Calculated properties

| Formula | Case | Functional | Remark | Result |
|---|---|---|---|---|
| a-SiO$_2$ (1.4 free OH nm⁻²) | etch step (*O)2SiF2 + HF(g) + HF(g) → (*O)SiF3 + *OH + HF(g) (HF breaking the Si-O back bond, with a second HF as the proton's relay; once the site has reacted with 1 HF), Si site with initial bond lengths Si-F 1.58, 1.58 Å and Si-O 1.59, 1.60 Å, breaking the 1.60 Å bond, 1.45 nm² cell | rev-vdW-DF2//r2SCAN+rVV10 | r2SCAN+rVV10 missed its lab check on barriers; one patch of a glass that a learned potential made; one site of one small amorphous model; the surface is metastable, as it has a lower form | saddle-point energy relative to the separated-reactant asymptote -0.26 eV; reverse barrier from the adsorbed products 0.54 eV |
| amorphous InGaZnO4 of low density (5.53 g/cm³) | O atom (bonded to 1 In, 1 Ga and 1 Zn; 3.63 Å from the defect) at an O vacancy holding one H (charge -1; as H on metal; the missing O was bonded to 1 In, 1 Ga and 2 Zn; nearest metals Zn at 1.9 Å, Ga at 1.9 Å, In at 2.3 Å, Zn at 2.4 Å and Ga at 3.5 Å) | r²SCAN | such values missed their lab check; a learned potential made the glass; it may ionize in a larger cell; metals trap two of the electrons, and in HSE06 such forms are almost never as stable as charge +1 | ¹⁷O quadrupolar coupling constant C_Q 4.18 MHz; EFG asymmetry parameter η 0.19 |